Calculated properties

* YZr3N4 (Pm-3m): WC density of states within about 0.2 eV of the Fermi level 0.297 states/eV per atom